DFT results

At the HSE06 level, a (10-10)-oriented surface of dititanium carbide (Ti2C) (P-3m1) (d_slab = 10.5 Å) (remark: doubtful: it includes the strain energy of another functional's geometry) shows a surface energy of 2.77 J/m². According to r²SCAN, the IrSbS (0 1 0) surface (Pca21) (d_slab = 12.0 Å) has a surface energy of 1.61 J/m².